First-principles data

We ran DFT-HSE06 on a 2D form of SSeTi (remark: doubtful: it includes the strain energy of another functional's geometry) and found that its mixing energy relative to isostructural TiS2 and TiSe2 sheets is -1.148 meV per atom.
We ran DFT-PBE on a sheet of 1T-HfSe2 in P-3m1 (5 layers) and found that its ionisation energy is 5.60 eV.
We ran SCAN on C2NNbTaV in Pm, #6 and found that its mean density of states in a window of roughly ±0.4 eV centred on EF is 0.434 states/eV per atom.
When a 2D form of Cl3Cr2F3 in R3, #146 (thickness of 2 layers) is calculated with rev-vdW-DF2, the largest local magnetic moment (spin contribution) is 2.837 μB.
When a sheet of CuSe in P4/nmm (2 layers) is calculated with PBE+D3(BJ), the cleavage energy is 0.80 J m-2.
When a 2D form of CdCl2-type cadmium(II) bromide (thickness of 3 layers) is calculated with PBE+D3(BJ), the ionisation energy is 7.20 eV.
When the tantalum molybdenum sulfide TaMo3S8 in P-6m2, #187 is calculated with TPSS (remark: doubtful), the mean density of states in a window of roughly ±0.4 eV centred on EF is 0.171 states/eV per atom.
When a F atom occupying an O lattice site in AlOCl (aluminum oxide chloride) in Pmmn, #59 (site fraction 1/8) is calculated with rev-vdW-DF2, the net spin magnetic moment per cell is 0.999 μB and the largest local magnetic moment (spin contribution) is 0.119 μB.
When ordered Ga0.5Al0.5As0.5Sb0.5 in Pmm2, #25 is calculated with PBE+D3(BJ), the bulk modulus B is 60 GPa.
When chalcopyrite-type ZGP is calculated with r2SCAN+D3(BJ), the static εr is 12.0. As measured, it has a static permittivity of 11.48 (chalcopyrite).
When the (100) surface of MgAs2O6 in P42/mnm (6.7 Å film) is calculated with DFT-r2SCAN, the ionisation energy is 8.81 eV.
We ran DFT (LDA) on a neutral Al-site vacancy in ordered In0.5Al0.5N in P3m1, #156 (36-atom host supercell, chemical potentials taken from the elemental phases) (remark: doubtful: it includes the strain energy of another functional's geometry) and found that its formation enthalpy is 9.13 eV.
When the (001) surface of MgO in Fm-3m (12.6 Å film) is calculated with DFT (LDA), the E_surf is 1.27 J m-2. Experimentally, it has a surface energy of 1.2 J/m² (rock-salt, (001) face).
When the (010) surface of In4GaAlN6 in Cm (5.1 Å film) is calculated with DFT-r2SCAN, the computed band gap is 0.55 eV.
When a 2D form of InSSbTe2 in R3m, #160 (1 layer thick) is calculated with HSE06@PBE (remark: doubtful), the ionisation energy is 5.93 eV.
When a (10-10) slab of 2H-aluminium phosphide (10.0 Å thick film) is calculated with PET-OMAD-S (machine-learned potential), the E_surf is 0.89 J m-2.
We ran DFT-PBEsol on a (100) slab of TiSi (titanium monosilicide) (≈13 Å thick, Si → Cu substitution at the outermost Si sites) and found that its mean nearest-neighbour distance is 2.432 angstrom, its height difference Δz between the highest and lowest atoms is 11.32 angstrom and its distance from a substituent to the closest unsubstituted atom of the slab is 2.299 angstrom.
We ran DFT-PBE on AlGa3As4 in Pm-3m and found that its bulk modulus B is 75 GPa.
We ran DFT-r2SCAN on a Sb atom occupying a Cd lattice site in defect chalcopyrite cadmium indium telluride (site fraction 1/5) and found that its lattice parameter a is 6.364 angstrom, its unit-cell edge length c is 12.73 angstrom, its average distance from the dopant site to its 4 nearest neighbors is 3.014 angstrom and its relative change in mean atomic volume is 1.208 %.
We ran optB88-vdW on ordered In0.5Ga0.5As0.5Sb0.25P0.25 in Pm, #6 and found that its volume is 27.7 Å³/atom.
We ran PET-OMAD-S (machine-learned potential) on a neutral Zr-site vacancy in zirconium molybdenum silicide ZrMoSi in Fmmm, #69 (24-atom host supercell, chemical potentials taken from the elemental phases) and found that its formation enthalpy is 1.82 eV.
When a (100) slab of CGe2Pb2Sn in I-4m2, #119 (4.2 Å thick film) is calculated with DFT-PBEsol (remark: doubtful), the E_vac − EF is 4.44 eV.
When a (001) slab of strontium copper oxide Sr2CuO4 in I4/mmm, #139 (6.0 Å thick film) is calculated with DFT (LDA), the mean nearest-neighbour distance is 2.076 angstrom, the film thickness measured between the outermost atomic centers is 3.783 angstrom and the minimum distance between any two atoms is 1.891 angstrom.
We ran DFT-PBEsol on an I atom occupying a Te lattice site in a sheet of BiSbSe2Te (25% I substitution) and found that its E_vac − EF is 4.63 eV.
When Mg2ZnCl6 in C2/m is calculated with MACE-MPA-0+D3(BJ) (machine-learned potential), the volume is 21.6 Å³/atom.
When a (100) slab of rubidium gallium fluoride RbGaF4 in I-4m2, #119 (3.7 Å thick film) is calculated with DFT-PBE, the ionisation energy is 7.61 eV.
We ran HSEsol on AlB2N3 in Imm2 and found that its computed direct band gap is 4.556 eV.
When ordered In0.8Al0.2P0.6Sb0.4 in R3m, #160 is calculated with DFT-PBEsol (remark: without LO-TO splitting), the ω_max(Γ) is 415 cm^-1.
We ran DFT-PBEsol on a neutral Sn-on-Ge antisite (site 3 of 9) in SnGe9 in R3m (30-atom cell, Sn-rich) and found that its formation enthalpy is 0.18 eV.
We ran MACE-MPA-0 (machine-learned potential) on a neutral Si vacancy in willemite-II Si3N4 in I-43d (28-atom cell, N-rich) and found that its formation enthalpy is 8.46 eV.
When a 2D form of ordered GaSe0.25S0.75 in Cm, #8 (1 layer thick) is calculated with r2SCAN+D3(BJ), the cleavage energy is 0.27 J m-2.
We ran DFT-PBEsol on a (11-20) slab of ordered Mg0.5Cd0.5Se in P3m1, #156 (6.5 Å thick film) and found that its E_surf is 0.45 J m-2.